compound; space group; case; theory; remark; net spin moment [μB per atom]
PdCo2Pt5Ni2; P2/m; +1% uniaxial strain along [100]; DFT-r2SCAN; -; 0.80
YFeB; P4/nmm; +1% biaxial strain in the (001) plane; r2SCAN+rVV10; doubtful: it relaxed to a cell whose proportions differ from the given one's by over 8%; 0.53
Ca4CuO5; I4/m; lattice fixed to that of Ca4AgO5; DFT-r2SCAN; -; 0.10
CoPd4In3; P2/m; under biaxial strain of +0.8% in the (001) plane; DFT-PBEsol; -; 0.00
CaMo2O4; I41/amd; -; DFT-HSE06; -; 0.00
URuSb2; P4/nmm; -; DFT-PBEsol; -; 0.30
RbCrSnSe4; P1; P1-ordered, unlike-pair fraction 67%; DFT-PBEsol; -; 0.43
MnRhNiAl; Pmmm; -; DFT (LDA); -; 1.08
SrMnZn3; Pm-3m; -; DFT (LDA); not the ground state; 0.00
MoCoPt2; Pmm2; collinear uudd ordering; HISS; -; 0.00
Pd3PtNi6; Pm; Pm-ordered, unlike-pair fraction 54%; DFT-HSE06; -; 0.72
TiOsFeAl; F-43m; +3.6% biaxial strain in the (001) plane, other dimensions held; DFT-HSE06; -; 0.75
FePt2Ni; P2/m; -; DFT-PBEsol; -; 1.07
Ru3Co3Ni2; Immm; lattice fixed to that of Fe3Co3Ni2; DFT-HSE06; -; 1.73
Ni5Ag3; Cmmm; on the lattice of Ni5Cu3; DFT-PBEsol; -; 0.20
HfVSe3Te; Pm; -; rVV10; -; 0.21
MnFePtCo; Imm2; -2.4% uniaxial strain along [100]; DFT-PBEsol; -; 0.00
CuCrO4; Cmcm; uniaxial strain ε = +1.6% along [100]; DFT-PBEsol; -; 0.16
Mn2ZnAu3; Cmmm; -; DFT (LDA); -; 0.00
VHf2SeS5; Cm; at 2 GPa; r2SCAN+rVV10; -; 0.11
Ti2CoAl2; R3m; -; DFT-r2SCAN; -; 0.13
TaFeAgO6; P312; on the lattice of TaRuAgO6; DFT-r2SCAN; -; 0.26
MnFeCo4Ga2; P4/mmm; -; DFT-HSE06; -; 1.45
Fe2CoMn3; P2/m; -1.5% biaxial strain in the (010) plane; PBEsol+SOC; -; 0.00